Calculated properties

We ran RPBE on rescaled r2SCAN geometries on decohesion at a (100) layer of magnesium atoms substituting for copper in copper (Cu) (Fm3̄m) (magnesium sheet concentration 3.92/nm², equivalent to 1 in every 4 primitive planar cells, neutral supercell, split at an interlayer distance of 1.79 Å) (remark: not checked against measurements) and found that its relaxed work of separation W_sep (both surfaces combined) is 2.23 J/m^2.

We ran RPBE//rev-vdW-DF2 on the elementary step MoF₅* → MoF₄* + F* on Si-covered Mo(110) with 10.7 preadsorbed Si atoms per nm² (1.12 nm² of surface per periodic cell) (remark: the top lies below the separated reactants or products) and found that its ETS − E(gas-phase reactant) is -1.69 eV and its transition-state destabilization relative to the clean surface, both energies referenced to the gas (positive = less stable) is 0.80 eV.

We ran HSE06 on the point defect Rhᵢ in wurtzite gallium nitride (P6₃mc) (charge +1, spin 1, about C3v symmetry, nucleus: Rh with 6 N at 2.22 to 2.43 Å and 6 Ga at 2.29 to 2.61 Å, part of the defect and with the most spin) and found that its N↑ − N↓ in the atom's Voronoi cell is 1.407 electrons, its spin-up minus spin-down s occupation in the atom's PAW sphere is 0.001 electrons, its local p-channel spin population (PAW-sphere projection) is 0.001 electrons and its integrated d spin density inside the atomic PAW sphere is 1.389 electrons.

When bismuth diffusion by exchange with a vacancy in trimolybdenum silicide (Mo₃Si) (Pm3̄n) (replacing molybdenum, with a molybdenum-site vacancy as its partner) is calculated with PBEsol on r2SCAN geometries (remark: not checked against measurements), the solute–vacancy binding energy (positive = attractive) is 2.24 eV.

We ran harmonic transition-state theory on r2SCAN+rVV10//rev-vdW-DF2 on ZrF₄_ads + H_ads → ZrF₃_ads + HF_ads on the Al-terminated D023-ZrAl₃(110) surface (remark: the same calculation in rev-vdW-DF2 missed its lab check on barriers) and found that its log10 kb (s⁻¹ per site, unit coverages) at 300 °C is 8.3.

We ran ωB97M-V//ωB97X-D3(BJ) on the gas-phase ion-pair formation e⁻ + MoCl5(SMe) → MoCl5⁻ + SMe⁺ (rearranged) + e⁻ (remark: not checked against measurements; far from the other functionals; spin-contaminated) and found that its thermodynamic threshold (T = 0 K) is 4.18 eV.

We ran GGA-PBEsol on the band of the umbrella of GeH3 bonded to Sn (one mode per cell) at the reacting site after the step Ge2H6(g) → GeH3* + GeH3* (at the two atoms of one dimer (bare Si and bare Sn)) on Si (001) (2×1 phase, H-capped elsewhere) (cell covering 2.4 square nanometres) (remark: not checked against measurements; the product may have lower forms) and found that its infrared band strength per cell for out-of-plane polarisation is 60 km/mol.

We ran PBEsol + harmonic transition-state theory on rescaled r2SCAN geometries and vibrations on diffusion of interstitial fluorine in tantalum diboride (TaB₂) (P6/mmm) (along the fastest axis, parallel to the (001) plane, HF and H₂ partial pressures of 1 bar each, dilute-solution approximation, compound formation neglected) (remark: not checked against measurements; the real crystal is probably full of vacancies, unlike this ideal one) and found that its log10 permeability in atoms/(m·s) at 100 °C is -73.1, its log10 permeability in atoms/(m·s) at 400 °C is -32.8 and its log10 permeability in atoms/(m·s) at 800 °C is -14.1.

When B on C's site next to Sn on C's site in C (Fd-3m) (in its lowest form at each charge) is calculated with r²SCAN, the min eig(Pij), elastic dipole tensor, q = +1, EF − E_VBM = 0 (positive for expansion) is 34.6 eV, the middle eigenvalue of the elastic dipole tensor, charge state +1, EF at the valence band maximum (positive for lattice expansion) is 55.0 eV and the maximum eigenvalue of the elastic dipole tensor Pij for q = +1 and EF = E_VBM (positive = expansive) is 55.0 eV.

When Re on C's site in 3C-SiC (F-43m) (charge +1, 2 unpaired electrons, Re relaxed off the site) is calculated with PBEsol (partly with r2SCAN force constants) + T-matrix (remark: not checked against measurements; the defect's scattering is probably a little low; a charged defect's resonance can depend on the cell's size; leaves out scattering by the defect's spin or reorientation; from a small supercell, whose images affect the defect strongly), the lowest resonant phonon-scattering frequency, sharp or broad, from the scattering phase shifts is 3.4 THz.

We ran DD-PBE0 on HSE06 geometries on the Cl_O–Ga_Zr center in m-zirconia (S = 1/2 center of charge -1 and roughly C1 symmetry, on the O site coordinated by 3 Zr at 2.09 Å on average) (remark: this charge is never the stable one) and found that its total net spin on chlorine atoms is 0.01 electrons, its total net spin on gallium atoms is 0.00 electrons, its total net spin on oxygen atoms is 0.29 electrons and its total net spin on zirconium atoms is 0.70 electrons.

We ran optB88-vdW//rev-vdW-DF2 on H2 adsorbed on Si-terminated NiSi2(111) precovered with 7.8 H per nm² (1.15 nm² cell) (remark: the same calculation in rev-vdW-DF2 missed its lab check on clean surfaces) and found that its ΔE_ads (negative for stable adsorption) is -0.06 eV and its coverage-induced change in adsorption energy from the clean surface (positive if weaker) is 0.01 eV.

We ran ωB97M-V/SMD//B3LYP-D4 on the second transition state in the aqueous cleavage of the Si-N bond of Si(NH₂)₂(OH)-N(SiH₃)₂ (a silicon nitride cluster model) by HF with H₃PO₄ (3 further explicit waters, etchant at 1 mol/L, its parts already together, associative path; at this point: 2 H transfers) and found that its bond order (Wiberg) of the Si–N linkage to the departing fragment is 0.73, its charge of the central Si in Knizia's intrinsic atomic orbital scheme is 1.77 e and its q_IAO(leaving N) is -1.33 e.

When the Si_2Ge≡Ge• dangling bond with added F, near the SiO₂/relaxed Si₀.₅Ge₀.₅(001) interface (d_int = 0.5 Å (in Si₀.₅Ge₀.₅, from interface #2)) is calculated with HSE06 (remark: one site in one model; shallow levels aren't counted; a lower structure may be missing), the stable charge state for EF from EV to EC in Si₀.₅Ge₀.₅ is 0.00 e.

When the gas-phase ligand exchange Rh(C2H4)2(acac) + GeH4 → RhH(C2H4)2 + GeH3OC(CH3)(CHC(CH3)(O)) (acac: acetylacetonate) is calculated with PBE0-D3(BJ)//ωB97X-D3(BJ) (remark: not checked against measurements), the ΔrH(298 K) is 147.8 kJ mol⁻¹.

When a Zn atom (bonded to 4 O; 2.95 Å from the defect) at interstitial H (charge -1; as a hydroxyl; nearest metals Zn at 2.5 Å, In at 2.5 Å, Zn at 2.6 Å, In at 2.7 Å and Zn at 2.7 Å) in a-InZnO (In:Zn = 1:3) is calculated with HSE06 on r2SCAN geometries (remark: such values missed their lab check; a learned potential made the glass; it may ionize in a larger cell; metals trap two of the electrons, and in HSE06 such forms are almost never as stable as charge +1), the ⁶⁷Zn NMR quadrupolar coupling parameter C_Q is 27.9 MHz.